Computed values

compound & symmetry & functional & remark & hole conductivity effective mass (directional harmonic mean) [m₀] \\
\hline
orthorhombic O7 Sr2 V2 & Cmcm & DFT (r2SCAN) & doubtful & 1.995 \\